Q: What does PBE give for Pd5NiTe6 [P-3m1] (under uniaxial strain of -0.75% in the [0001] direction)?
A: The density of states N(E) averaged over approximately EF ± 0.4 eV is 0.581 states/eV per atom, the energy difference ΔE with respect to the unstrained lattice is 0.365 meV/atom and the axial stress under uniaxial loading (tensile positive) is -0.754 GPa.